Calculated properties

## CsNaPdI2Br4 in I-4m2
PET-MAD-S 1.6 (machine-learned potential) results
remark: doubtful: the cell and its end members may not have kept one structure
energy of mixing from Cs2PdI2Br4 and Na2PdI2Br4 in the I4/mmm structure: 9.676 meV/atom